Simulation summary

| crystal | space group | method | elastic shear modulus [GPa] | modulus of elasticity in tension [GPa] |
|---|---|---|---|---|
| Ti4VC5 | C2/m | r2SCAN meta-GGA | 206 | 494 |